Ti5Ru6Zn [C2/m], Mn substituting for Ti (site 2 of 3), 1 in 10 by r2SCAN -> density of states within about 0.4 eV of the Fermi level 0.497 states/eV per atom, spin polarisation near the Fermi level 6.11 %, net spin moment of the cell 2.599 μB, largest spin moment on one atom 3.401 μB
BaRh<sub>3</sub>Ge<sub>2</sub> [P6/mmm], Y<sub>Ba</sub>, 1/6 substitution by optB88-vdW -> density of states within about 0.4 eV of the Fermi level 0.408 states/eV per atom
ZrTi<sub>3</sub>NbN<sub>5</sub> [R3m], neutral Nb<sub>Ti</sub> (site 1 of 3), 40-site supercell by GAM (remark: doubtful: the cells may differ in a second way, such as a distortion that only some of them made, so their differences needn't come from the stated change) -> density of states within about 0.4 eV of the Fermi level 0.421 states/eV per atom
Ta<sub>2</sub>NbO<sub>6</sub> [P4<sub>2</sub>/mnm] by HSE06 (remark: doubtful: a missing or small moment may come from starting with too little spin, or none) -> density of states within about 0.4 eV of the Fermi level 0.222 states/eV per atom
antiperovskite Cr<sub>3</sub>GaN, P<sub>N</sub>, 1/8 substitution by PBEsol -> density of states within about 0.4 eV of the Fermi level 1.090 states/eV per atom
Ni<sub>6</sub>SnSe<sub>2</sub> [Cm], Bi<sub>Sn</sub>, 1/4 substitution by SOGGA -> density of states within about 0.4 eV of the Fermi level 0.762 states/eV per atom
GeBi<sub>2</sub>Se<sub>4</sub> [R-3m], neutral Ge<sub>Bi</sub>, +0.8% biaxial strain in the (0001) plane of the ordered structure, 28-atom supercell by r2SCAN -> density of states within about 0.4 eV of the Fermi level 0.390 states/eV per atom
BaAu<sub>2</sub>SnSb [I-4m2], neutral v<sub>Sn</sub>, 25-site supercell by optB88-vdW -> density of states within about 0.4 eV of the Fermi level 0.393 states/eV per atom
Ti<sub>6</sub>MoCu [I4/mmm] by r2SCAN+SOC -> density of states within about 0.4 eV of the Fermi level 1.201 states/eV per atom
Mg<sub>2</sub>MnNi<sub>3</sub> [P6<sub>3</sub>/mmc] by HSE06 -> density of states within about 0.4 eV of the Fermi level 0.390 states/eV per atom, spin polarisation near the Fermi level -15.43 %, largest spin moment on one atom 3.938 μB
Ru<sub>7</sub>Co<sub>5</sub> [P3m1], Fe<sub>Ru</sub> (site 5 of 7), 14.3% Fe-doped by r2SCAN (remark: not the ground state) -> density of states within about 0.4 eV of the Fermi level 1.000 states/eV per atom, spin polarisation near the Fermi level -19.59 %, net spin moment of the cell 11.45 μB, largest spin moment on one atom 2.959 μB
Na2LaRuO6 [I4/mmm, No. 139] by r2SCAN -> density of states within about 0.4 eV of the Fermi level 0.440 states/eV per atom
Ag<sub>2</sub>Cu [C2/m], Pd<sub>Ag</sub> (site 3 of 3), 1/24 substitution by PBEsol -> density of states within about 0.4 eV of the Fermi level 0.297 states/eV per atom
Nb<sub>2</sub>CSe<sub>2</sub>, N<sub>C</sub> in a sheet, 1/9 substitution by SG4 -> density of states within about 0.4 eV of the Fermi level 0.249 states/eV per atom
Sr<sub>2</sub>IrNi [R3m], Pd<sub>Ir</sub>, 1/7 substitution by HSEsol -> density of states within about 0.4 eV of the Fermi level 0.476 states/eV per atom
Pt<sub>3</sub>PdTe<sub>8</sub> [C2/m] by rev-vdW-DF2 -> density of states within about 0.4 eV of the Fermi level 0.401 states/eV per atom
Sr<sub>2</sub>Pd<sub>3</sub>ZnSi<sub>4</sub> [P-4m2], As<sub>Si</sub> (site 2 of 3), 5% As-doped by r2SCAN -> density of states within about 0.4 eV of the Fermi level 0.384 states/eV per atom
Hf<sub>3</sub>GaC<sub>2</sub> [P6<sub>3</sub>/mmc] by HSE06 -> density of states within about 0.4 eV of the Fermi level 0.188 states/eV per atom
Ca5Ag2Cd [Fmmm] by HSE06 -> density of states within about 0.4 eV of the Fermi level 0.578 states/eV per atom
TaMn<sub>4</sub>Ga [F-43m], neutral Ga<sub>Mn</sub>, 24-site supercell by PBEsol -> density of states within about 0.4 eV of the Fermi level 1.096 states/eV per atom, spin polarisation near the Fermi level 21.01 %, net spin moment of the cell 7.502 μB, largest spin moment on one atom 0.758 μB
GaAlNAs [Cm], neutral Al-on-As antisite (next to 1 Al and 3 Ga), 36-atom cell by PBEsol -> density of states within about 0.4 eV of the Fermi level 0.156 states/eV per atom
YLu<sub>5</sub>Al<sub>2</sub>N<sub>2</sub> [I4/mmm] by PBEsol -> density of states within about 0.4 eV of the Fermi level 0.369 states/eV per atom, energy of mixing from Y3AlN and Lu3AlN in the Pm-3m structure 2.206 meV/atom
Au<sub>3</sub>Ag<sub>4</sub>In<sub>5</sub> [Cm] by HSE06 -> density of states within about 0.4 eV of the Fermi level 0.242 states/eV per atom
ZrNbSe2Te2 [P2/m] by mBEEF -> density of states within about 0.4 eV of the Fermi level 0.512 states/eV per atom